{"compound": "Eu/GaN(0001) interface", "method": "DFT-r2SCAN", "interface energy [J/m²]": 0.48}
{"compound": "LaIr₅/SiGe(001) interface", "method": "DFT-r2SCAN", "interface energy [J/m²]": -1.26}
{"compound": "largely disordered Sr₃Al on a HfSiO₄ substrate, with 2 O/nm² at the interface", "method": "DFT-r2SCAN", "remark": "a learned potential made the glass; this method failed its lab check", "effective work function [eV]": 3.811}
{"compound": "orthorhombic NbB(010) on an orthorhombic Sb₂Se₃(100) substrate", "method": "r²SCAN+rVV10", "shortest distance across [Å]": 2.37, "interface dipole [eV]": -0.85}
{"compound": "tetragonal TiGa₃(001) on an α-Pa(110) substrate", "method": "r²SCAN+rVV10", "work of separation [J/m²]": 3.22, "shortest distance across [Å]": 2.93, "contact potential [eV]": 0.58}
{"compound": "I4/mmm ZrH2(101) on P-3m1 HfSe2(0001)", "method": "r²SCAN+rVV10 with HSE06 band edges", "remark": "this method failed a lab check: a barrier's change between two metals on one substrate", "electron barrier [eV]": 0.17, "hole barrier [eV]": 0.83}
{"compound": "YRh₂/AlSb(001) interface", "method": "DFT-r2SCAN", "interface energy [J/m²]": 0.25}
{"compound": "PbZr₀.₅Ti₀.₅O₃/Ba₀.₅Sr₀.₅Zr₀.₇₅Sn₀.₂₅O₃ heterostructure on Ba₀.₅Sr₀.₅Zr₀.₇₅Sn₀.₂₅O₃(001)", "method": "a dielectric-dependent hybrid with spin–orbit coupling", "hole barrier from the first layer into the second [eV]": 1.358, "calculated first layer's gap [eV]": 3.084, "calculated second layer's gap [eV]": 5.932}